Calculated properties

| formula | space group | case | theory | result |
|---|---|---|---|---|
| Fe5 Ge1 | No. 164 | - | optPBE-vdW | ΔEf -0.06 eV atom⁻¹ |
| Ga2PSb | R3m | +2.4% biaxial strain in the (0001) plane, other dimensions held | revPBE0+SOC | computed energy gap 0.52 eV |